First-principles data

Calculations on As on Si's site next to B on C's site in 4H-SiC in P63mc (4H polytype, charge +1, spin 1/2, on the quasi-cubic site of C and the quasi-cubic site of Si, about C1 symmetry, nucleus: Si with 3 C at 1.87 to 1.91 Å and 1 B at 1.98 Å, 1.98 Å from the atom with the most spin) with hybrid DFT (HSE06) (remark: probably depends on the cell's size; the isotropic part lacks core polarization) yield an isotropic ²⁹Si hyperfine coupling a of 4.49 MHz and an axial ²⁹Si hyperfine coupling b (A∥ = a + 2b) of -12.5 MHz.
Calculations on Zn_Si-Co_i in diamond cubic Si in Fd-3m (charge 0, spin 1/2, about Cs symmetry, nucleus: Si with 4 Si at 2.36 to 2.39 Å and 1 Co at 2.81 Å, 2.81 Å from the atom with the most spin, mean of 2 alike) with r²SCAN on HSE06 geometries (remark: the ground state is unsure; may be spin-contaminated; the isotropic part lacks core polarization) yield an isotropic ²⁹Si hyperfine coupling a of -20.7 MHz and an axial ²⁹Si hyperfine coupling b (A∥ = a + 2b) of 2.46 MHz.